Calculated properties

Within r²SCAN, ZnNi2O5 (C2/m, No. 12) is found to have a cell volume per atom of 11 Å³/atom.

The (100) surface of AgNb2PS10 (C2/c) (ending in S over 2 S, from the bulk band edges) was studied in HSE06, where its ionization energy equals 5.7 eV.

Ir_Ge in zincblende Ge0.5Si0.5 was studied in r²SCAN with HSE06 band edges, where its full width at half maximum of the emission band at 300 K for hole capture at charge -1 equals 0.25 eV.

Within r²SCAN+rVV10, the (103) surface of Cu2MgSnTe4 (I-4) (ending in Te over Cu, from the bulk band edges) is found to have an electron affinity χ of 5.0 eV.

niobium dioxide chloride (Pnma, No. 62) was studied in r²SCAN+rVV10, where its layer thickness d (between outermost atomic centres) equals 6.68 Å, its layer-to-layer distance in the crystal equals 9.09 Å and its minimum interatomic separation between neighbouring layers equals 3.60 Å.

Mg_La in t-lanthanum niobate was studied in HSE06, where its (+1/+2) double donor level above the valence band equals 1.07 eV, its (+1/+2) double donor level below the conduction band equals 4.71 eV, its (-1/+1) transition level above the valence band equals 1.26 eV and its (-1/+1) transition level below the conduction band equals 4.52 eV.

Co_Mg in HgMgSi2P4 (I-4, No. 82) was studied in HSE06, where its (-1/0) acceptor level above the valence band equals 1.72 eV and its (-1/0) acceptor level below the conduction band equals 0.48 eV.

Cu interstitial migration in α-quartz silicon dioxide (singly positive) was studied in r²SCAN (remark: this method missed its lab check), where its diffusion barrier along [0 0 1] equals 0.07 eV.

a (001)-oriented strontium trisulfide surface (P-421m, No. 113) (outermost layer 2 S, subsurface S, from the bulk band edges) was studied in r²SCAN, where its ionization energy equals 6.2 eV.

Ba_Cs in cesium hexachlorogermanate (Fm-3m, No. 225) (under the most favorable growth conditions for the defect) was studied in r²SCAN+rVV10 with HSE06 band edges (remark: further charges may be stable), where its charge-state +1 formation energy (E_F at the VB maximum) equals -1.97 eV and its charge-state -1 formation energy (E_F at the VB maximum) equals 3.98 eV.

Within r²SCAN with HSE06 band edges, Mg on In's site in calcite-type InBO3 (R-3c) (in the growth that favours it most) (remark: further charges may be stable) is found to have a charge-state 0 formation energy (E_F at the VB maximum) of 1.58 eV and a charge-state -1 formation energy (E_F at the VB maximum) of 2.81 eV.

Ca migration by the vacancy mechanism in Ca3Pd3Ge (Cmcm) (path: the easiest that leads in all three directions) was studied in r²SCAN on a learned potential's paths, where its energy barrier for 3D migration equals 0.77 eV.

a (001)-oriented AlGa2Co surface (Cmcm, No. 63) (outermost layer Ga, subsurface CoAl) was studied in r²SCAN, where its electron work function equals 4.1 eV.

The (100) surface of Ba5Fe4S11 (Pmn21) (ending in S over Ba and BaS, from the bulk band edges) was studied in r²SCAN+rVV10, where its electron affinity χ equals 3.2 eV.

Within r²SCAN, a (100)-oriented Ir2Ti4O surface (Fd-3m, No. 227) (outermost layer Ti, subsurface 2 Ir and, on the other side, outermost layer 4 Ti, subsurface Ti) is found to have a mean E_surf of 2.36 J/m² and a tensile surface stress averaged over both faces and all in-plane directions of 1.6 N/m.

Within r²SCAN+rVV10 with HSE06 band edges, C vacancy in C18H15CrNO3 (P-1) (site 2i at 0.01 0.17 0.91) is found to have a (-1/0) acceptor level above the valence band of 3.24 eV, a (-1/0) acceptor level below the conduction band of 0.74 eV, a (-2/-1) double acceptor level above the valence band of 3.51 eV and a (-2/-1) double acceptor level below the conduction band of 0.47 eV.